{"formula": "Ti₃N₂", "sg": "P3̄m1, No. 164", "xc": "r²SCAN", "interband part of Im ε(ω) at a photon energy of 3 eV": 9.9, "interband part of Im ε(ω) at a photon energy of 5 eV": 5.8}